Simulation summary

InGaZnO4 (amorphous, low density, 4.75 g/cm³), O atom (bonded to 1 In, 1 Ga and 1 Zn; 2.68 Å from the defect) at an O vacancy holding two H (charge 0; as two H on metals; the missing O was bonded to 2 In and 1 Zn; nearest metals In at 2.1 Å, In at 2.5 Å, Zn at 2.5 Å, Zn at 2.6 Å and Zn at 3.7 Å) by HSE06 on r2SCAN geometries (remark: such values missed their lab check; a learned potential made the glass) → C_Q(¹⁷O) 5.18 MHz